When the band of the Si-O stretch of OH bonded to Si (the higher in wavenumber of 2 such; one mode per cell) at the reacting site after the step O-SiH3* + H2O → O-SiH2(OH)* + H2 (earlier: SiH3(NiPr2) binds at O-H and loses NiPr2 as HNiPr2) on low-cristobalite SiO2(101) (single-silanol coverage: 4.9 nm⁻²) (cell covering 1.6 square nanometres) is calculated with DFT-PBEsol (remark: such values missed their lab check in r2SCAN+rVV10; the product may have lower forms), the wave number (harmonic) is 942 1/cm.